diamond(110) covered with H, neutral As atom on C's site, A = 1.07 nm² per surface cell / rev-vdW-DF2//r2SCAN+rVV10 (remark: r2SCAN+rVV10 missed its lab check; a carrier lies partly on the slab's underside; includes a rearrangement of the surface; its electronic state is in doubt) / segregation energy from the fifth atomic layer to the top atomic layer (negative if favourable) -3.88 eV
adsorbate-free GaN(11$\bar{2}$0), neutral Ca atom on Ga's site, A = 1.14 nm² per surface cell / r2SCAN+rVV10 (remark: this method missed its lab check; includes a rearrangement of the surface) / segregation energy from the fifth atomic layer to the top atomic layer (negative if favourable) -2.63 eV